First-principles data

copper (Cu) (space group Fm-3m), bismuth impurity atom on the (111) facet, unreconstructed, with the A step (close-packed, with a square microfacet), on the vicinal (557) surface with terraces 12.4 Å wide, one Bi per 7.6 Å of step, with Bi as an adatom on the terrace, in an fcc hollow; PBEsol (remark: converged only to about 0.04 eV); WF shift vs. the pristine surface: -0.26 eV